First-principles data

Task: estimate the DFT-r2SCAN result for MnVNb (#74).
Answer: largest spin moment within a sphere 2.16 μB and best other order less best altermagnet -156 meV per magnetic atom

Q: What does DFT-r2SCAN give for Sc6PtS4 (#63)?
A: The width of hyperbolic range is 0.00 eV and the mean interband ε2 from 800 to 2500 nm is 34.